Calculated properties

Compound & Symmetry & Case & Functional & Remark & Result \\
\hline
SiO₂/4H-SiC(112̄0) system with nitrogen incorporation & - & O atom (bonded to 1 C at 1.41 Å and 1 Si at 1.64 Å with an angle of 133°; bonded to the added C; 0.3 Å into the amorphous SiO2 from the interface) at C on Si's site (charge 0; 0.9 Å into the 4H-SiC from the interface) in a stack & HSE06 ΔSCF & atoms' shifts narrowly missed their lab check; one small model of the interface & defect-induced shift in the O 1s binding energy of the same atom 0.19 eV \\
a-In–Ga–Zn–O with cation ratio In:Ga:Zn = 1:1:2 & - & Ga atom (bonded to 5 O; to 4 O without the defect; 3.52 Å from the defect) at an O vacancy with one H 4.8 Å away (charge -1; as H on metal; the missing O was bonded to 1 In and 2 Zn; the metals nearest to the vacant site are In at 1.4 Å, Zn at 2.0 Å, Zn at 2.5 Å, Zn at 3.1 Å and Zn at 3.3 Å) & r2SCAN & such values missed their lab check; a learned potential made the glass; metals trap two of the electrons, and in HSE06 such forms are almost never as stable as charge +1 & ⁷¹Ga quadrupole coupling C_Q (eQV_zz/h) -11.4 MHz; asymmetry parameter η of the electric field gradient tensor 0.38 \\
reaction Ru(C6H6)(chd)* → Ru(cyclo[CCHCHCHCHCH])(chd)* + H* on Al-terminated RuAl(100) precovered with 22.3 Ru per nm² & - & 1.61 nm² cell, chd: 1,3-cyclohexadiene & harmonic transition-state theory on rev-vdW-DF2 & this method missed its lab check on clean surfaces' barriers; the barrier may be far too high, as the path may not begin at the reactant's lowest pose; the program warned about an electronic state; the search may have missed a lower arrangement of the layer; a lower path, on which other bonds change too, may exist; the barrier may be too low, as DFT didn't follow the whole path; may be too fast, as any rise to the separated fragments isn't counted & reactive sticking coefficient at 300 °C (log10) 0.0 \\
a-InZnO (In:Zn = 1:5) & - & O atom (bonded to 2 In and 2 Zn; 3.74 Å from the defect) at interstitial H (charge +1; as a hydroxyl; nearest metals Zn at 2.2 Å, Zn at 2.3 Å, Zn at 2.4 Å, Zn at 2.5 Å and Zn at 2.6 Å) & r2SCAN & such values missed their lab check; a learned potential made the glass & ¹⁷O QCC (C_Q) 2.05 MHz; asymmetry parameter η of the electric field gradient tensor 0.73 \\
bare W(100) slab & - & one impact of a neutral 25 eV He atom, incident at 90° to the surface plane, undeflected path 0.90 and 1.31 Å from W atoms at the top and 1.5 Å below it, respectively, target temperature 0 K, depth increasing inward from the highest host atom & r2SCAN molecular dynamics & one trajectory, not a mean & projectile KE after 311.8 fs 0.07 eV \\
bare In0.5Ga0.5As(110) & - & etch step *AsH + HF(g) → F (on 1 In) + *AsH-H (HF splitting its H-F bond; once the site has reacted with 1 HF), 1.46 nm² cell & r2SCAN+rVV10 & the alloy is an ordered stand-in & change Δp in the outward component of the cell's electric dipole moment from the starting surface to the final state with products adsorbed -0.06 e Å \\
α-cristobalite SiO₂(101) surface with 4.9 single silanols/nm² & - & etch step (*CH2)Si(CH3)3 + HF(g) + NH3(g) → *CH3 + NH3(g) + SiF(CH3)3(g) (HF breaking the last Si-C back bond, with NH3 as the proton's relay), 1.63 nm² supercell & r2SCAN+rVV10 & the saddle covers only part of the step & Si-F distance at the transition state (a bond that the reaction forms) 1.90 Å; N-H distance at the transition state (a bond that the reaction forms) 1.02 Å; C-H distance at the transition state (a bond that the reaction forms) 1.42 Å; scissile F–H bond length in the transition structure 2.79 angstrom; scissile N–H bond length in the transition structure 1.36 angstrom; scissile Si–C bond length in the transition structure 2.16 angstrom \\
amorphous In-Ga-Zn oxide (In:Ga:Zn = 2:3:1) & - & In atom (bonded to 6 O; 2.58 Å from the defect) at interstitial H (charge -1; as a hydroxyl; nearest metals Ga at 2.4 Å, Ga at 2.5 Å, In at 2.6 Å, Ga at 2.8 Å and In at 3.2 Å) & r2SCAN & not checked against measurements; a learned potential made the glass; the structure isn't a minimum in HSE06; metals trap two of the electrons, and in HSE06 such forms are almost never as stable as charge +1; without the cell's charged background, about 0.2 eV higher per unit of positive charge; with the core hole its sign may differ & initial-state indium 1s core-electron binding energy minus its mean value in the film without defects -0.27 eV; change in the atom's initial-state In 1s binding energy on introducing the defect 0.42 eV \\
diamond-cubic Ge & Fd-3m & In on Ge's site next to P on Ge's site, at the measured lattice, charge 0, atom: In with 1 P at 2.56 Å and 3 Ge at 2.56 Å, part of the defect & r2SCAN & - & net Bader charge on In in the ground state 0.51 e \\
B4 zinc monoxide & - & (Ag_Zn–F_O) defect complex, ground-state configuration in each charge state & r2SCAN & not checked against measurements & V_rel (q = +1, EF = VBM) 11.3 Å3; relaxation volume for q = +1, EF at the CBM 12.9 Å3; change in formation energy per unit tensile biaxial strain in the (001) plane for charge state +1 with the Fermi level at the valence band maximum -171 meV/%; minimum ∂E_form/∂ε over orientations, uniaxial tension along [100] with lateral relaxation, charge state +1, Fermi level at Ev -69 meV/%; maximum strain derivative of the defect formation energy over orientations, uniaxial tension along [100], charge state +1, Fermi level at the VBM -33 meV/% \\
decomposition of surface-bound AlCl₃ to surface-bound AlCl₂ and chlorine adatom on Mo(110) & - & - & optB88-vdW//rev-vdW-DF2 & this method puts whole depositions too far uphill & reaction energy with each species adsorbed separately -0.44 eV \\
arsenic dangling bond backed by two Ga atoms and one As atom, near an Al₂O₃/GaAs(001) (As-terminated) interface & - & 1.6 Å into the GaAs from interface 2, the lower As-terminated (001) face of GaAs against Al2O3, total charge 0, reaction: As-H + H2O → As-OH + H2 & RPBE & one path at one site in one model; an end point may not be fully relaxed; the path dips below its start; not checked against measurements & energy of the initial state with respect to a lone neutral passivated site and a free H₂O molecule 0.36 eV \\
GaF₃(011̄2) at its fivefold site & - & ligand transfer F* + GeCl4 → Cl* + GeFCl3, which hands Cl to a top Ga atom (originally bonded to 5 F), surface unit cell of 2.01 nm² & r2SCAN+rVV10 & this method missed its lab check on barriers; a more strongly bound state lies off this path; the ligand ends on another atom & largest cumulative energy rise from any state to a later one on the reaction and desorption pathway 0.69 eV \\
the gas-phase ligand exchange Pt(CH3)3Cp + SiH3N(CH3)2 → Pt(N(CH3)2)(CH3)2Cp + SiH3CH3 & - & - & ωB97X-D3(BJ) & - & ΔS of reaction at 1 bar and 298 K -50.6 J/(mol K); vibrational zero-point term in ΔrH -0.5 kJ/mol \\
a-GaZnO (Ga:Zn = 2:1) & - & O atom (bonded to 2 Ga and 1 Zn at 1.83 to 1.95 Å) (the 3rd highest in coupling of 4 such), quenched structure 6, no defects & LAK on r2SCAN geometries & such values missed their lab check; a learned potential made the glass & ¹⁷O QCC (C_Q) 4.91 MHz \\
hafnium zirconate & Pc & Au_Hf center, polar orthorhombic phase, Hf and Zr in alternate (001) planes, charge 0, spin 1/2, about C1 symmetry, nucleus: Zr with 7 O at 2.02 to 2.26 Å, 2.13 Å from the atom with the most spin & r2SCAN on HSE06 geometries & hardly checked against measurements for such a metal; the isotropic part is numerically unsure by about 3 MHz; the isotropic part lacks core polarization; in a test radical the isotropic part was over 25% off the all-electron value & ⁹¹Zr Fermi contact term A_iso 6.46 MHz \\
reaction CH₃OH* → CH₂OH* + H* on Ru(0001) precovered with 2.9 TMM per nm² & - & 1.02 nm² cell, tmm: trimethylenemethane & RPBE//rev-vdW-DF2 & it binds differently on the clean surface & ΔΔE_TS (covered − clean, each vs. gas phase) 1.16 eV \\
reaction CH₂C(O)CHC(CH)O* + O* → CH₂C(O)CHC(C)O* + OH* on the Rh(100) surface & - & - & RPBE//rev-vdW-DF2 & - & ΔE‡ from the separately adsorbed reactants 1.08 eV \\
anatase TiO2 with 1 V for Ti and 1 N for O in 16 formula units & - & lowest arrangement found, stress-free, space group Pm, the ideal anatase cell's axes a ≤ b & r2SCAN+rVV10 & this method missed its lab check & polar soft-mode frequency ωSM along a 247 cm-1; soft-mode frequency along the b axis 245 cm-1; frequency of the soft mode polarized along c 339 cm-1; Δε_soft/ε_ion along a 0.77; fraction of the b-axis ionic permittivity due to the soft mode 0.16; Δε_soft/ε_ion along c 0.64 \\
amorphous HfO₂ film on amorphous SiO₂ & - & O atom (bonded to 3 Hf at 2.04 to 2.11 Å; 3.1 Å from the defect's centre; 2.1 Å into the amorphous HfO2 from the interface) at interstitial H (charge -1; 5.2 Å into the amorphous HfO2 from the interface) in a stack & PBEsol ΔSCF on HSE06 geometries & atoms' shifts narrowly missed their lab check; one small model of the interface; includes a wider rearrangement of the stack & defect-induced shift in the O 1s binding energy of the same atom -0.43 eV; ΔEB^initial(O 1s) vs. the same atom without the defect -0.43 eV; final-state relaxation contribution to the O 1s BE shift vs. the same atom with no defect 0.00 eV \\
In₂O₃ in the amorphous state & - & In atom (bonded to 5 O; to 6 O without the defect; 2.46 Å from the defect) at an O vacancy (charge 0; the missing O was bonded to 4 In; nearest metals In at 2.0 Å, In at 2.2 Å, In at 2.5 Å, In at 2.5 Å and In at 3.4 Å) & HSE06 on r2SCAN geometries & such values missed their lab check, which had only other elements; a learned potential made the glass; it may ionize in a larger cell & ¹¹⁵In nuclear quadrupole coupling constant (C_Q) 217 MHz \\
a 4-atom Cu cluster on Si(100)-(2×1), with one NH2 and one H on each dimer, and every NH2 on the same side of the row & - & lowest form found, unreacted with the surface & r2SCAN+rVV10 & this method missed its lab check; an atom lies within the surface; includes a change of depth between the clusters; rests on an intact structure that is metastable against reacting with the surface & fragmentation energy, N → 2 + 2 atoms, both fragments adsorbed 0.88 eV \\
the reaction Zr(cyclo[CCHCHCHCH])(Cp)* → Zr(Cp)* + cyclo[CCHCHCHCH]* on Si-terminated ZrSi2(021) (axes c < a < b) & - & - & optB88-vdW//rev-vdW-DF2 & this method puts whole depositions too far uphill & reaction energy with each species adsorbed separately 0.47 eV \\
Al(C₂H₅)I₂ adsorbed on Al-terminated D023-ZrAl₃(110) & - & - & rev-vdW-DF2 & some starts fell apart, so it may be short-lived & vibrational zero-point energy change accompanying adsorption 0 eV; net Bader charge of the adsorbate -1.04 e; change in work function due to adsorption of one adsorbate per 1.47 nm² 0.28 eV; ω_max of the adsorbate (harmonic) 2966 cm-1 \\
a-InGaO (In:Ga = 2:1) & - & O atom (bonded to 3 In; 3.72 Å from the defect) at interstitial H (charge -1; as H on metal; nearest metals Ga at 1.5 Å, In at 2.5 Å, Ga at 2.6 Å, Ga at 3.1 Å and In at 3.4 Å) & r2SCAN & not checked against measurements; a learned potential made the glass; usually not the lowest form at this charge; includes a lasting rearrangement of the glass; without the cell's charged background, about 0.2 eV higher per unit of positive charge; with the core hole its sign may differ & initial-state oxygen 1s core-electron binding energy minus its mean value in the film without defects -0.47 eV; change in the atom's initial-state O 1s binding energy on introducing the defect -0.19 eV \\
gas-phase dissociative ionization e⁻ + Ti(NEt2)4 → Ti(NEt2)3 + NEt2⁺ (rearranged) + 2 e⁻ & - & - & B2GP-PLYP-D3(BJ)//ωB97X-D3(BJ) & not checked against measurements & thermochemical threshold at 0 K 8.65 eV \\
cubic yttrium(III) oxide & Ia3̄ & Fe_Y center, charge -2, spin 3/2, on the Y site with 6 O at a mean 2.28 Å, about C1 symmetry, nucleus: O with 4 Y at 2.23 to 2.29 Å, 3.57 Å from the atom with the most spin & HSE06 & - & ¹⁷O A-tensor eigenvalue of smallest magnitude 2.23 MHz; oxygen-17 hyperfine interaction tensor eigenvalue with the middle absolute value 2.35 MHz; oxygen-17 hyperfine interaction tensor eigenvalue farthest from zero 3.20 MHz; core-polarization contribution to the ¹⁷O isotropic hyperfine coupling constant -0.33 MHz \\
Rh interstitial in a-MgAl₂O₄ & - & net charge +2, Fermi energy at midgap, cell average over ground-state sites & PBEsol on r2SCAN geometries & not checked against measurements; a learned potential made the glass & E_sol (ref. bulk Rh) 3.71 eV; formation energy with μ_Rh set to the energy of an isolated Rh atom -2.97 eV \\
a-GaZnO (Ga:Zn = 1:1) & - & Zn atom (bonded to 4 O at 1.90 to 1.99 Å), quenched structure 6, no defects & LAK on r2SCAN geometries & such values missed their lab check; a learned potential made the glass & ⁶⁷Zn NQCC (C_Q) -9.8 MHz \\
a-GaZnO (Ga:Zn = 5:1) & - & Ga atom (bonded to 5 O at 1.90 to 1.93 Å), quenched structure 5, no defects & LAK on r2SCAN geometries & such values missed their lab check; a learned potential made the glass & ⁷¹Ga quadrupole coupling C_Q (eQV_zz/h) -14.8 MHz \\
(110) face of bare tantalum & - & ordered monolayer of the phosphonic acid C8H19O3P (R-PO(OH)2 → RPO3* + H2, R = octyl), 3.72 molecules per square nanometre, with 2 in the computational cell & BEEF-vdW on rev-vdW-DF2 geometries & this kind of calculation missed its lab check; such changes were mostly too negative & work function difference (coated minus uncoated) -2.27 eV \\
a-In–Ga–Zn–O with cation ratio In:Ga:Zn = 3:2:1 & - & H atom (neighbours In at 1.75 Å (which has 4 O); nearest O at 2.40 and 2.60 Å) at interstitial H (charge -1; as H on metal; nearest metals In at 1.8 Å, Ga at 2.5 Å, Zn at 2.7 Å, In at 3.0 Å and Ga at 3.1 Å) & HSE06 on r2SCAN geometries & such values missed their lab check, which had only other elements; a learned potential made the glass; usually not the lowest form at this charge & ²H quadrupole coupling constant C_Q 0.054 MHz; asymmetry parameter η of the electric field gradient tensor 0.10 \\